{"formula": "Th₂NBiO", "sg": "I-4m2, tetragonal", "xc": "r2SCAN", "shear modulus (Hill average) [GPa]": 47.89, "Young's modulus (Hill average) [GPa]": 124.0, "elastic constant C11 [GPa]": 212.3, "elastic constant C12 [GPa]": 52.39, "elastic constant C13 [GPa]": 58.25, "elastic constant C33 [GPa]": 150.4}
{"formula": "Ta₂GaC MAX phase", "case": "tin-on-gallium substitution (SnGa), on 1 of 8 sublattice sites", "xc": "r2SCAN", "lattice constant a [Å]": 3.117, "lattice constant c [Å]": 13.64, "mean distance from the doped site to its 12 nearest neighbours [Å]": 2.994, "change in volume per atom [%]": 1.272}